formula, space group, case, theory, remark, result
gaseous pyrrole, -, "N atom (bonded to H and 2 C), isolated molecule", r2SCAN ΔSCF on r2SCAN+rVV10 geometries, -, "N 1s CEBE (vs. vacuum, calibrated to one measured line) 406.17 eV; EB(N 1s) − EB(N 1s of N bonded to 3 H in gas-phase NH3) 0.65 eV; initial-state term of ΔEB(N 1s) relative to N attached to 3 H in NH3 gas 1.88 eV; final-state term of ΔBE(N 1s) vs. gas-phase NH3 (reference N bonded to 3 H) -1.23 eV"
amorphous InGaZnO4 with a low mass density of 5.24 g cm⁻³, -, "In atom (bonded to 5 O at 2.09 to 2.17 Å), no defects, quench #6", r2SCAN with semicore states, "such values missed their lab check, which had only other elements; a learned potential made the glass", quadrupole coupling constant C_Q of ¹¹⁵In -129 MHz
bare Mo(110), -, "reaction MoO2Cl2 → MoO2Cl* + Cl* at a full inhibitor layer of benzaldehyde (bound by benzaldehyde → C7H5O* + ½ H2; 2.0 per nm²), 1.54 nm² cell", r2SCAN+rVV10, "not checked against measurements; the inhibitors move aside, over an unknown barrier", E(adsorbed products) − E(separated reactants) -1.50 eV
reaction Mo((CH3)3CN)2(N(CH3)2)(NH2)* → Mo((CH3)3CN)2(N(CH3)2)(NH)* + H* on Mo/N-terminated β-Mo2N(001), -, -, harmonic transition-state theory on optB88-vdW//rev-vdW-DF2, the same calculation in rev-vdW-DF2 missed its lab check on barriers; the program warned about an electronic state, "log10 of the rate constant of the forward reaction in s⁻¹ at 200 °C -0.4; log10 of the rate constant of the forward reaction in s⁻¹ at 300 °C 2.0; log10 of the rate constant of the forward reaction in s⁻¹ at 400 °C 3.7; lg(k_rev/s⁻¹) at 300 °C, site-normalised, unit coverages 2.5"
zinc-blende SiGe, F-43m, "interstitial Mn, an ordered alloy, in its lowest form at each charge", HSE06, not checked against measurements, "minimum principal component of the elastic dipole tensor, charge state +1, Fermi level at the valence band maximum (positive for expansion) 4.1 eV; middle eigenvalue of the elastic dipole tensor, charge state +1, EF at the valence band maximum (positive for lattice expansion) 5.6 eV; highest principal component of the elastic dipole tensor, P_max (charge state +1, Fermi level at the valence band maximum, positive for expansion of the host) 5.6 eV"
InGaZnO4 (R3m) with Ti on 6.25% of the Ga sites (7.7×10²⁰ cm⁻³), -, "crystal with Ga and Zn in separate layers, periodic array of neutral dopants, at the undoped r2SCAN lattice, no spin-orbit coupling", r2SCAN, not checked against measurements; one dopant per cell can't show mixed charge states, no. of mobile electrons per dopant atom 1
bare Cu(111), -, "H2O adsorbed on a full inhibitor layer of butylphosphonic acid (bound by BuPO3H2 → PC4H10O3* + ½ H2; 5.4 per nm²), 1.48 nm² cell", rev-vdW-DF2//r2SCAN+rVV10, r2SCAN+rVV10 missed its lab check on layers' densities and losses; includes a rearrangement of the surface, molecular ΔE_ads (negative for binding) 0.06 eV
amorphous SiO2 with a surface OH density of 4.1 nm⁻², -, "band of the symmetric C-H stretch of CH2 bonded to C and Si (mixed with the symmetric C-H stretch of CH2 bonded to two C; one mode per cell) at the reacting site after the step O-H* + Si(nPr)Cl3 → O-Si(nPr)Cl2* + HCl, computational cell 1.5 nm² in area", r2SCAN+rVV10, "not checked against measurements; one small patch, and a learned potential made the glass; the product may have lower forms", IR band intensity per simulation cell (electric field along the surface normal) 0.6 km/mol
Sc3Cu4Ge4, Immm, "r2SCAN structure, axes a < b < c", LAK, -, ballistic conductance per unit area across the (111) plane 0.289 ×10¹⁵ S/m²
a-In-Ga-O (cation ratio In:Ga = 1:2), -, "Ga atom (bonded to 4 O; 2.67 Å from the defect) at interstitial H (charge +1; as a hydroxyl; nearest metals Ga at 2.3 Å, In at 2.5 Å, Ga at 2.7 Å, Ga at 2.8 Å and In at 3.1 Å)", LAK on r2SCAN geometries, such values missed their lab check; a learned potential made the glass, ⁷¹Ga NMR quadrupolar coupling parameter C_Q 6.1 MHz
"freestanding (011)-oriented HfO2 thin film 5 cation layers thick, cut from the ferroelectric orthorhombic Pca2_1 phase", -, "polar along c, both faces bare", r2SCAN+rVV10, not checked against measurements; the k-mesh can miss a band edge, electron affinity of the P+ face measured from the bulk EC 0.60 eV; E_vac − E_CBM(bulk) at the negative polar face 2.15 eV
"perovskite CaTiO3:Ta,N (1 Ta_Ti + 1 N_O per 8 f.u.)", -, "most stable configuration found, fully relaxed, P1 symmetry, pseudocubic a ≤ b ≤ c", PBEsol, "not checked against measurements; functionals disagree on how polar it is; the cell is polar, so this may be a frozen ferroelectric's response; includes local shifts around the defects", P_ion (formal charges) 8.0 μC/cm²
Ge, -, "Ir at a substitutional site (IrGe), spin magnetic moments of 0 and 1 μB in charge states +1 and 0, respectively", HSE06, -, (+/0) thermodynamic transition level above the valence band edge 0.31 eV; (+/0) thermodynamic transition level below the conduction band edge 0.48 eV
a free-standing (101) film of 5 cation layers cut from tetragonal (P42/nmc) Hf0.5Zr0.5O2, -, "indexed on a 3.6 × 3.6 × 5.2 Å cell, Hf and Zr in alternate planes, at -3% biaxial strain, bare", LDA on r2SCAN+rVV10 geometries, not checked against measurements, "surface energy σ (mean of both faces, relative to the equally strained crystal) 1.2 J m⁻²; excess energy over the strain-free bulk monoclinic polymorph (P21/c) 427.0 meV per cation; E_bulk(parent crystal, same strain) − E_bulk(monoclinic P21/c, unstrained) 119.7 meV per cation; vacuum level (VL) offset of the +P face with respect to the −P face -0.52 eV"
"Si(111) with a full layer of F, one on each top Si atom", -, "etch step (*Si)2SiF2 + HF(g) → (*Si)SiF3 + *SiH (HF breaking the Si-Si back bond; once the site has reacted with 1 F2), periodic surface cell, 1.15 nm² in area", transition-state theory on HSE06-D3(BJ)//r2SCAN+rVV10 with a ωB97M-V cluster correction, r2SCAN+rVV10 missed its lab check on barriers; an adsorbed atom starts beneath the surface, "base-10 logarithm of the forward rate per unoccupied site in s⁻¹, from the gas at 1 Torr, 25 °C -18.0; base-10 logarithm of the forward rate per unoccupied site in s⁻¹, from the gas at 1 Torr, 250 °C -9.2; base-10 logarithm of the forward rate per unoccupied site in s⁻¹, from the gas at 1 Torr, 600 °C -4.4; log10 of the first-order rate constant in s⁻¹ for reaction of the adsorbed reactant at 25 °C -10.7"
monoclinic ZrO2, -, "substitutional Pd on the Zr site (PdZr), charge -2, atom: Zr with 7 O at 1.96 to 2.30 Å, 4.1 Å from the defect", r2SCAN ΔSCF, "such values missed their lab check, which had only other elements", "Zr 3d core-level shift relative to the perfect crystal -0.67 eV; Zr 3d BE shift due to initial-state effects, relative to the perfect lattice -0.64 eV; final-state contribution to the Zr 3d core-level shift relative to the perfect crystal -0.03 eV"